DFT results

DFT-PBEsol predicts that a freestanding sheet of TaWSe₄ has a WF of 5.3 eV.

DFT-PBE predicts that VTaC₂ (space group R3̄m, #166) (+3% biaxial strain in the (10-10) plane, other dimensions held) has a N(E) within ~0.2 eV of E_F of 0.460 states/eV per atom, a ⟨v_F⟩ of 4.384 10⁵ m/s and an average in-plane stress (σ_xx + σ_yy)/2 (tensile > 0) of 19.29 GPa.